| compound | space group | case | theory | remark | electron effective mass [m_e] | experimental value |
|---|---|---|---|---|---|---|
| trigonal ordered ZnS0.5Te0.5 | P3m1, no. 156 | - | PBE | doubtful: the gap is so narrow that the bands may be inverted | 0.12 | - |
| GaAlSbAs | Pc | 2 + 2 superlattice | LAK | - | 0.07 | - |
| tetragonal Pb4TeSSe2 | P4mm, no. 99 | superlattice with a 1 + 1 repeat | PBEsol | - | 0.26 | - |
| rhombohedral Mg4S2TeSe | R3m, no. 160 | superlattice with a 2 + 2 repeat | PBEsol+D3 | - | 0.22 | - |
| cubic Zn3LiNaTe4 | F-43m, no. 216 | superlattice with a 2 + 2 repeat | LDA | - | 0.11 | - |
| NaLiBi2Te4 | I-4m2 | 1 + 1 superlattice | r2SCAN | - | 0.07 | - |
| tetragonal Sn2PbCaF4I4 | P4mm, no. 99 | superlattice with a 1 + 1 repeat | rev-vdW-DF2 | - | 0.40 | - |
| tetragonal Al2KCsF8 | P-4m2, no. 115 | superlattice with a 1 + 1 repeat | r2SCAN | - | 0.57 | - |
| cubic AlSbO3 | Pm-3m, no. 221 | - | mBJ | - | 0.21 | - |
| B2 cesium iodide | - | - | TPSS | doubtful: the result may have an error that comes from the set-up or the analysis | 0.39 | electron mass = 0.42 m_e (CsCl type, band mass, not polaron mass) |
| K4Cl2IBr | P2/m | 1 + 1 superlattice | LDA | - | 0.37 | - |
| trigonal ordered Sc0.5In0.5N | P3m1, no. 156 | superlattice with a 2 + 2 repeat | PBE | - | 0.21 | - |
| monoclinic Ga4SbPAs2 | Pc, no. 7 | superlattice with a 2 + 2 repeat | PBEsol | doubtful: the gap is so narrow that the bands may be inverted | 0.03 | - |
| orthorhombic Al4GaInP2As4 | Pmm2, no. 25 | superlattice with a 1 + 1 repeat | PBE | - | 0.11 | - |
| orthorhombic silicon disulfide | - | - | LDA | - | 0.86 | - |
| orthorhombic NbTaNa2O6 | Pmm2, no. 25 | superlattice with a 1 + 1 repeat | r2SCAN | - | 0.48 | - |
| orthorhombic SrSeS | Cmmm, no. 65 | superlattice with a 1 + 1 repeat | GLLB-SC | - | 0.74 | - |
| hexagonal ordered Hg0.5Mg0.5Se | P63mc, no. 186 | - | PBEsol | doubtful: the gap is so narrow that the bands may be inverted | 0.04 | - |
| CdMgZn2Se2S2 | P3m1 | 2 + 2 superlattice | PBE+D3(BJ) | - | 0.14 | - |
| WO3 | R-3c | - | r2SCAN | doubtful | 0.28 | WO3 (P21/c): electron mass = 0.9 m_e (298 K, approximate value) |
| monoclinic Sn2Ge2SeSTe2 | Pm, no. 6 | superlattice with a 2 + 2 repeat | rev-vdW-DF2 | - | 0.32 | - |
| tetragonal Sn2Cs2IBr4Cl | P4/mmm, no. 123 | superlattice with a 2 + 2 repeat | PBEsol | doubtful: the gap is so narrow that the bands may be inverted | 0.08 | - |
| triclinic SnZrS3Te | P1, no. 1 | superlattice with a 3 + 3 repeat | PBE | doubtful | 1.39 | - |
| monoclinic platinum diarsenide | C2/c, no. 15 | - | PBE | doubtful: the k-points may have missed a band edge, or a crossing of bands | 0.28 | - |